According to DFT (LDA), Be3FeCoZn3 [P-4m2] has a calculated band gap of 0.00 eV.

According to DFT-PBEsol, the (11-20) surface of Ti4CdAlC2 [P-6m2] (7.6 Å film) has a DOS within ~0.2 eV of EF of 0.853 states/eV per atom.

According to DFT-PBE, the (111) surface of Al3Zn [Pm-3m] (13.9 Å film) (remark: doubtful) has a DOS within ~0.2 eV of EF of 0.346 states/eV per atom.

At the HSE06@PBE level, the ordered Mg₀.₅Zn₀.₅Se(11-20) surface [P3m1] (thickness t = 10.2 Å) shows a calculated band gap of 3.27 eV.

According to DFT (LDA), the TiS(11-20) surface [P-6m2] (thickness t = 6.5 Å) has a work function of 3.86 eV.

According to DFT-r2SCAN, BiPbBaSbS₆ [Cm] has a calculated band gap of 0.00 eV.

According to PBE+D3, the ordered Ge₀.₅Si₀.₅O₂(001) surface [P2₁/c] (thickness t = 7.0 Å) has a calculated minimum direct energy gap of 2.897 eV.

At the r2SCAN+rVV10 level, a 2D sheet of ordered SnSe₀.₅Te₀.₅ [P2₁/m] (2-layer slab) shows a CBM depth below vacuum of 3.50 eV.

At the DFT-PBEsol level, the C40 NbSi₂(0001) surface [P6₄22] (thickness t = 4.4 Å) shows a surface formation energy of 2.36 J/m².

At the DFT-r2SCAN level, MoWSO₃ [Amm2] shows a crystal density of 7.813 g/cm3, an average nearest-neighbor distance of 2.036 angstrom, an a-axis length of 2.848 angstrom, a lattice parameter b of 6.956 angstrom, a c-axis length of 7.721 angstrom and a mean interatomic distance between oxygen and its 3 nearest neighbouring atoms of 2.052 angstrom.

According to DFT-r2SCAN, a (111) slab of Al₃Ce (ca. 10 Å thick) has a work function of 3.44 eV.

According to DFT-PBEsol, the (11-20) surface of MgIn2TiN4 [P-6m2] (8.8 Å film) has an average nearest-neighbor distance of 2.009 angstrom, a film thickness (nucleus to nucleus) of 7.516 angstrom and a shortest interatomic distance d_min of 1.761 angstrom.